First-principles data

We ran r2SCAN meta-GGA on K2PdS2 (Immm) and found that its highest lattice vibrational frequency is 338 cm⁻¹, its highest LO phonon frequency at Γ is 338 cm⁻¹, its phonon band center is 167 cm⁻¹, its Debye temperature from the mean lattice vibrational frequency is 320 K, its widest phononic band gap is 28 cm⁻¹ and its vibrational energy at 0 K is 31.0 meV atom⁻¹.

We ran r2SCAN meta-GGA on LaScS3 (#62) and found that its highest lattice vibrational frequency is 397 cm⁻¹, its highest LO phonon frequency at Γ is 397 cm⁻¹, its phonon band center is 199 cm⁻¹, its Debye temperature from the mean lattice vibrational frequency is 382 K, its widest phononic band gap is 0 cm⁻¹ and its vibrational energy at 0 K is 37.1 meV atom⁻¹.

When LiZnPSe4 (I-4) is calculated with r2SCAN+rVV10, the highest lattice vibrational frequency is 462 cm⁻¹, the highest LO phonon frequency at Γ is 455 cm⁻¹, the phonon band center is 201 cm⁻¹, the Debye temperature from the mean lattice vibrational frequency is 386 K, the widest phononic band gap is 63 cm⁻¹ and the vibrational energy at 0 K is 37.4 meV atom⁻¹.

We ran r2SCAN+U on RbVF3 (Pm-3m) and found that its highest lattice vibrational frequency is 520 cm⁻¹, its highest LO phonon frequency at Γ is 520 cm⁻¹, its phonon band center is 227 cm⁻¹, its Debye temperature from the mean lattice vibrational frequency is 436 K, its widest phononic band gap is 58 cm⁻¹ and its vibrational energy at 0 K is 42.3 meV atom⁻¹.

We ran r2SCAN meta-GGA on Sr2Cu(OH)6 (strontium hexahydroxocuprate(II)) (#14) and found that its highest lattice vibrational frequency is 3703 cm⁻¹, its highest LO phonon frequency at Γ is 3703 cm⁻¹, its phonon band center is 850 cm⁻¹, its Debye temperature from the mean lattice vibrational frequency is 1630 K, its widest phononic band gap is 2245 cm⁻¹ and its vibrational energy at 0 K is 158.0 meV atom⁻¹.

We ran r2SCAN+rVV10 on luzonite-type In0.25Ga0.75As and found that its highest lattice vibrational frequency is 276 cm⁻¹, its highest LO phonon frequency at Γ is 276 cm⁻¹, its phonon band center is 172 cm⁻¹, its Debye temperature from the mean lattice vibrational frequency is 331 K, its widest phononic band gap is 0 cm⁻¹ and its vibrational energy at 0 K is 32.1 meV atom⁻¹.

We ran r2SCAN meta-GGA on 6H-perovskite Ba3CeRu2O9 (remark: has imaginary modes; may be too low, without LO-TO splitting) and found that its highest lattice vibrational frequency is 720 cm⁻¹.

We ran r2SCAN meta-GGA on Li7SbO6 (#146) and found that its highest lattice vibrational frequency is 784 cm⁻¹, its highest LO phonon frequency at Γ is 784 cm⁻¹, its phonon band center is 418 cm⁻¹, its Debye temperature from the mean lattice vibrational frequency is 802 K, its widest phononic band gap is 35 cm⁻¹ and its vibrational energy at 0 K is 77.8 meV atom⁻¹.

We ran r2SCAN meta-GGA on half-Heusler TiRhSb and found that its highest lattice vibrational frequency is 279 cm⁻¹, its highest LO phonon frequency at Γ is 279 cm⁻¹, its phonon band center is 185 cm⁻¹, its Debye temperature from the mean lattice vibrational frequency is 356 K, its widest phononic band gap is 13 cm⁻¹ and its vibrational energy at 0 K is 34.5 meV atom⁻¹.

We ran r2SCAN meta-GGA on CaAsP (#6) (remark: may be too low, without LO-TO splitting) and found that its highest lattice vibrational frequency is 368 cm⁻¹.

We ran r2SCAN+U on CaFeGaO4 (#63) and found that its highest lattice vibrational frequency is 748 cm⁻¹, its highest LO phonon frequency at Γ is 747 cm⁻¹, its phonon band center is 355 cm⁻¹, its Debye temperature from the mean lattice vibrational frequency is 681 K, its widest phononic band gap is 24 cm⁻¹ and its vibrational energy at 0 K is 66.0 meV atom⁻¹.

When Ru3IrO8 (#71) is calculated with r2SCAN meta-GGA (remark: may be too low, without LO-TO splitting), the highest lattice vibrational frequency is 725 cm⁻¹.